1. Ca3TlN (Pm-3m), Cd substituting for Ca, 1 in 24: optB88-vdW (remark: doubtful) density of states within about 0.4 eV of the Fermi level 0.669 states/eV per atom
2. beta-SeO₂, Fe atom occupying a Se lattice site (Fe(Se)) (site 1 of 2), doped with 6.25% iron: LDA+U net spin moment of the cell 4 μB, largest spin moment on one atom 3.306 μB
3. Au-In-Sn compound Au₅InSn₆ (P-3m1): PBEsol lattice constant a 4.273 Å, lattice constant c 18.11 Å
4. Ta-Mo compound Ta₂Mo₃ (R-3m): EAM (force field) volume 16.5 Å³ per atom
5. Mo₃S₃SeTe₂ (Cm): HSE12s calculated smallest direct gap 1.380 eV, hole mass (harmonic mean over directions) 0.941 m_e
6. MgZn5O6 (P2), Al substituting for Zn (site 1 of 3), 1 in 10: r2SCAN calculated widest gap near the Fermi level 1.582 eV, calculated gap between filled and empty levels 0.000 eV
7. Cu2MnGeS4 (Pmn21), neutral Ge vacancy, 32-atom cell: vdW-DF net spin moment of the cell 16 μB, largest spin moment on one atom 4.067 μB
8. ZnTiO₃ (zinc titanium oxide) (Cmc2₁), (010) face, 6.8 Å thick: r²SCAN+rVV10 ionization potential 6.67 eV
9. Ca-La-Cu-Ga compound CaLaCuGa, film, in (110) orientation,, around 10 Å in thickness: HISS density of states within about 0.2 eV of the Fermi level 0.324 states/eV per atom
10. Ta-Nb compound TaNb₂ (Cmmm): PBEsol volume 17.6 Å³ per atom
11. Hf-Ga-Bi compound Hf₆GaBi₂ (P-62m), (10-10) face, 13.1 Å thick: LDA work function 4.04 eV
12. Cr2Co5Ni (I4/mmm): PBEsol (remark: doubtful) Poisson's ratio (Hill average) 0.218, longitudinal speed of sound in a polycrystal 6.953 km/s, transverse speed of sound in a polycrystal 4.173 km/s, elastic Debye temperature 630.3 K